Rb2Na2Pb4SbAs3 (Cm), +1% biaxial strain in the (001) plane
functional: r2SCAN
volume per atom: 34 Å³ per atom

AlGa$_2$In$_3$P$_6$ (Pm)
functional: HSE06@PBE
computed band gap E$_g$: 1.9 eV